{"formula": "Ir8Cu", "sg": "I4/mmm", "xc": "GFN1-xTB (tight binding)", "remark": "without LO-TO splitting", "ω_max(Γ) [1/cm]": 151}
{"formula": "GaSiP", "sg": "R3m", "xc": "r²SCAN", "average volume per atom [Å^3/atom]": 20.2}
{"formula": "Ta2Ge", "sg": "I4/mcm", "xc": "r²SCAN", "average volume per atom [Å^3/atom]": 16.7}
{"formula": "MgHg3Se4", "sg": "Pc", "xc": "PBEsol", "average volume per atom [Å^3/atom]": 28.3}
{"formula": "hexagonal Laves phase TaCr2", "measured": "a = 4.925, c = 8.062 Å (MgZn2 type (C14), high-temperature form), density 11.2 g/cm³ (C14)", "xc": "r²SCAN", "a [angstrom]": 4.869, "length of lattice vector c [angstrom]": 7.993, "ρ_calc [g cm⁻³]": 11.53, "average nearest-neighbor distance [angstrom]": 2.549}
{"formula": "C22H18N4O6S2", "sg": "P2_1/c", "xc": "rVV10", "remark": "doubtful", "m_e* [mₑ]": 5.26}
{"formula": "VRu3", "sg": "Pm-3m", "xc": "PBEsol+SOC", "average volume per atom [Å^3/atom]": 13.3}
{"formula": "Sc3CoAg2", "sg": "P4/mmm", "xc": "MACE-MPA-0 (machine-learned potential)", "E_form [eV atom⁻¹]": -0.30}
{"formula": "Hf2OsAl3", "sg": "P6_3/mmc", "xc": "rSCAN", "average DOS within approximately ±0.4 eV of the Fermi level [states/eV per atom]": 0.573}
{"formula": "RuPtP", "sg": "F-43m", "xc": "HSE06", "remark": "doubtful: it includes the strain energy of another functional's geometry", "E_form [eV atom⁻¹]": -0.66}
{"formula": "Ag4CuNiSn2", "sg": "Pm", "case": "+1% uniaxial strain along [100]", "xc": "LAK", "average DOS within approximately ±0.2 eV of the Fermi level [states/eV per atom]": 0.327}
{"formula": "ZrCuAl", "sg": "Imma", "xc": "HISS", "K_0 [GPa]": 124}
{"formula": "Fe4Ga3Si", "sg": "Im-3m", "xc": "MS2", "remark": "doubtful: it includes the strain energy of another functional's geometry", "E_form [eV atom⁻¹]": -0.04}
{"formula": "La2CoCrO6", "sg": "R-3", "xc": "PBEsol", "G_VRH [GPa]": 85.42, "polycrystalline Young's modulus (Hill) [GPa]": 224.4, "second-order elastic constant C11 [GPa]": 306.8, "second-order elastic constant C12 [GPa]": 158.7, "second-order elastic constant C13 [GPa]": 139.3, "second-order elastic constant C33 [GPa]": 316.1}
{"formula": "MoAu7", "sg": "P-6m2", "xc": "PBEsol", "calculated band gap [eV]": 0.00}
{"formula": "HfGaIr2", "sg": "Fm-3m", "xc": "r²SCAN", "calculated band gap [eV]": 0.00}